{"formula": "niobium nitride", "sg": "P-6m2", "case": "Pd at an interstitial site", "xc": "r2SCAN", "QTAIM atomic charge q(Pd) [e]": -0.48, "local magnetic moment on Pd [Bohr magnetons]": 0, "trace of the relaxation volume tensor [Å3]": 23.2, "minimum Pd-N distance [Å]": 1.96, "minimum Pd-Nb distance [Å]": 2.35}
{"formula": "rhodium metal", "sg": "Fm-3m", "case": "decohesion at a (111) layer of palladium atoms substituting for rhodium, Pd at the cleaved surface after relaxation, Pd areal density 4.0 nm⁻², i.e. 1 per 4 in-plane primitive cells, uncharged cell, interlayer spacing 2.19 Å at the cut", "xc": "r2SCAN", "remark": "r2SCAN probably overstates the clean faces' magnetism", "QTAIM atomic charge q(Pd) [e]": -0.10, "minimum Pd-Rh distance [Å]": 2.691, "height h_Pd above the highest host surface atom [Å]": 0.14}
{"formula": "Ti-site Pd in amorphous TiSi", "case": "site-averaged", "xc": "r2SCAN", "remark": "a learned potential made the glass", "Bader effective charge of Pd, positive for electron loss [e]": -0.82, "volume of the Bader basin of Pd [Å3]": 18.8, "Pd magnetic moment [Bohr magnetons]": 0, "shortest interatomic distance from Pd [Å]": 2.44}
{"formula": "hafnium carbide", "sg": "Fm-3m", "case": "interstitial Pd diffusion", "xc": "r2SCAN", "Bader charge of Pd in the lowest-energy configuration [e]": -1.01, "magnetic moment of the palladium atom in the minimum-energy configuration [Bohr magnetons]": 0, "relaxation volume in the lowest-energy state [Å3]": 21.3, "nearest palladium-carbon separation in the lowest-energy state [Å]": 2.15, "nearest palladium-hafnium separation in the lowest-energy state [Å]": 2.53}
{"formula": "dimolybdenum nitride", "sg": "I41/amd", "case": "Pd replacing N", "xc": "r2SCAN", "QTAIM atomic charge q(Pd) [e]": -0.99, "local magnetic moment on Pd [Bohr magnetons]": 0, "trace of the relaxation volume tensor [Å3]": 17.0, "minimum Pd-Mo distance [Å]": 2.32, "minimum Pd-N distance [Å]": 2.82}
{"formula": "molybdenum phosphide", "sg": "P-6m2", "case": "interstitial Pd diffusion", "xc": "r2SCAN", "Bader charge of Pd in the lowest-energy configuration [e]": -0.83, "magnetic moment of the palladium atom in the minimum-energy configuration [Bohr magnetons]": 0, "relaxation volume in the lowest-energy state [Å3]": 20.9, "nearest palladium-phosphorus separation in the lowest-energy state [Å]": 2.14, "nearest palladium-molybdenum separation in the lowest-energy state [Å]": 2.61}